Formula	Symmetry	Method	Result
cubic ZnYScAl	No. 216	rSCAN	calculated energy band gap 0.00 eV
tetragonal Cs2MoOBr5	No. 107	DFT (LDA)	largest local spin magnetic moment μ_spin 0.757 μ_B